First-principles data

Task: estimate the HSE06 result for MgHg4Se2Te3 [I-4m2] (remark: doubtful: the gap is so narrow that the bands may be inverted).
Answer: directional harmonic mean hole mass ⟨1/m_h*⟩⁻¹ 0.065 m_e

Task: estimate the PET-OMat-S (machine-learned potential) result for ordered Al0.75Ga0.25Sb [P-43m].
Answer: κ_l,avg (300 K) 28.87 W/m·K and mean phonon thermal conductivity κ_ph at 300 K, excluding phonon-isotope scattering 29.32 W/m·K

Q: What does HSE06 give for LaYH4 [P4/mmm] (1/1 superlattice)?
A: The computed band gap E_g is 0.0 eV.

Task: estimate the PBEsol result for WPtCd [P4/nmm].
Answer: B_0 168 GPa

Task: estimate the PBEsol result for BaRh2Cu3 [P6/mmm].
Answer: minimum optical phonon frequency ω_min at the Γ point (imaginary modes negative) 72.81 cm^-1

Q: What does r2SCAN give for α-Zn2V2O7 [C2/c] (+2.25% shear strain between [010] and [100])?
A: The computed E_g^dir is 2.887 eV.

Q: What does r2SCAN give for RuCu [I41/amd]?
A: The basal-plane resistivity due to electron-phonon scattering at 300 K is 22.91 μΩ cm, the phonon-limited resistivity along the c axis at 300 K is 36.29 μΩ cm, the λ_ep is 0.645 and the electronic mean free path at T = 300 K is 2.832 nm.

Q: What does PBEsol give for LiRuF6 [P312] ((0001) plane strained biaxially by +1.2%)?
A: The average volume per atom is 12 Å3/atom.

Task: estimate the r2SCAN+D3(BJ) result for Ga3InS6 [R3].
Answer: directional harmonic mean hole mass ⟨1/m_h*⟩⁻¹ 0.619 m_e

Q: What does PBEsol give for TaTiHf3NbSi4 [Pm]?
A: The enthalpy of formation is -0.8 eV/atom.

Task: estimate the PBEsol result for LiY2AuO2Te2 [P-4m2] (+2.4% uniaxial strain along [100], other dimensions held).
Answer: strain-induced change in total energy 4.760 meV per atom and uniaxial stress (tension positive) 3.241 GPa

Task: estimate the HSE06 result for HfTaIn4 [P4/mmm] ((001) plane strained biaxially by +2%).
Answer: minimum optical phonon frequency ω_min at the Γ point (imaginary modes negative) 61.00 cm^-1

Q: What does LDA give for Zn8PdPt [P4/m]?
A: The N(E) within ~0.2 eV of E_F is 0.207 states/eV per atom.

Q: What does PBEsol give for Ti2TaWC4 [P2/m]?
A: The theoretical density is 10.33 g/cm³, the mean nearest-neighbor separation is 2.161 Å, the cell parameter a is 5.314 Å, the cell parameter along the b axis is 3.065 Å, the lattice parameter c is 5.321 Å and the ∠(a, c) of the conventional cell is 109.4 degrees.

Task: estimate the HSE06 result for Nb4TiMo [P-3m1].
Answer: computed band gap E_g 0.0 eV

Task: estimate the MACE-MPA-0 (machine-learned potential) result for ZrPt7 [Fm-3m].
Answer: arithmetic mean of the Voigt and Reuss shear moduli 67.89 GPa, Young's modulus (Voigt–Reuss–Hill average) 185.5 GPa, elastic stiffness c11 291.9 GPa, elastic stiffness c12 200.5 GPa, elastic stiffness c44 88.50 GPa and VRH Poisson's ratio 0.366

Task: estimate the rVV10 result for Pt3STe3Se2 [R3].
Answer: elastic stiffness c33 53.66 GPa, elastic stiffness c44 27.53 GPa, ω_max(Γ) of the simulation cell 232.7 cm^-1 and VRH Poisson's ratio 0.277

Q: What does HSE06 give for TiSiC2 [P3m1]?
A: The average volume per atom is 12 Å3/atom.

Q: What does M06-SX give for BiSbSe3 [P2/m] (remark: doubtful: it includes the strain energy of another functional's geometry)?
A: The mixing energy relative to Bi2Se3 and Sb2Se3 in the R-3m structure is 0.611 meV per atom.

Task: estimate the r2SCAN result for BeZn3S4 [R3m] (uniaxial strain ε = +1.6% along [1-100]).
Answer: cell parameter a 3.762 Å, lattice parameter c 36.49 Å, theoretical density 3.756 g/cm³, mean nearest-neighbor separation 2.247 Å, shortest Zn–neighbor distance in the first coordination shell 2.310 Å and largest Zn–ligand distance in the first coordination shell 2.330 Å

Q: What does PBEsol give for Cu2InGaSe2Te2 [C2] ((001) plane strained biaxially by +3%)?
A: The computed band gap E_g is 0.0 eV.

Q: What does PBEsol give for Cu2ZnGeTe3S [Cm]?
A: The average volume per atom is 24 Å3/atom.

Q: What does PBEsol give for La2Sc4In3Ga3 [I4/mmm]?
A: The N(E) within ~0.4 eV of E_F is 0.682 states/eV per atom, the arithmetic mean of the Voigt and Reuss shear moduli is 29.69 GPa, the Young's modulus (Voigt–Reuss–Hill average) is 77.86 GPa, the ω_max(Γ) of the simulation cell is 236.5 cm^-1, the mixing energy relative to LaSc2In3 and LaSc2Ga3 in the P4/mmm structure is 28.82 meV per atom and the VRH Poisson's ratio is 0.311.

Q: What does r2SCAN give for Ru2IrNi2Al5 [P4mm]?
A: The basal-plane resistivity due to electron-phonon scattering at 300 K is 8.597 μΩ cm, the phonon-limited resistivity along the c axis at 300 K is 17.37 μΩ cm, the λ_ep is 0.227 and the electronic mean free path at T = 300 K is 15.63 nm.

Task: estimate the SCAN+rVV10 result for K2AuI [Fm-3m].
Answer: computed E_g^dir 2.954 eV

Task: estimate the HSE06 result for Ni2CuAl4 [I4/mmm].
Answer: minimum optical phonon frequency ω_min at the Γ point (imaginary modes negative) 85.50 cm^-1

Q: What does AM05 give for Zr2PtSi2 [Immm]?
A: The N(E) within ~0.4 eV of E_F is 0.553 states/eV per atom.

Task: estimate the HSE06 result for AgAl5 [P-62m].
Answer: computed band gap E_g 0.0 eV

Q: What does r2SCAN give for CuAu2BiSe4 [I-42m]?
A: The enthalpy of formation is -0.1 eV/atom.

Task: estimate the r2SCAN result for Na2InGaTe4 [I-42m].
Answer: theoretical density 4.249 g/cm³, mean nearest-neighbor separation 2.767 Å, cell parameter a 6.234 Å, lattice parameter c 14.90 Å and ⟨d⟩ from the Na site to its 4 NNs 3.054 Å

Q: What does PBEsol give for CaInSeS [R3m] (remark: without LO-TO splitting)?
A: The highest Γ-point phonon frequency is 221 cm^-1.

Task: estimate the PBEsol result for LiMgPtSb [F-43m].
Answer: enthalpy of formation -0.6 eV/atom